DFT results

Formula  Symmetry  System  Functional  Result
W2MoCrN4(11-20) slab  P-6m2, #187  7.0 Å film  r2SCAN+rVV10  electron work function 4.53 eV
Ti3Nb3Ge4  C2, #5  Si on the Ge site (SiGe) (site 1 of 3), 1 in 12  GGA-PBEsol  N(E) within ~0.4 eV of EF 0.447 states/eV per atom
La2Rh3CuGa4  P-4m2, #115  -  r2SCAN meta-GGA  formation energy from the elements -0.75 eV/atom
Ti3WAl2  P4/mmm, #123  Cr on the W site (CrW), 1 in 4  HSE06 hybrid DFT  energy of substitution 1.06 eV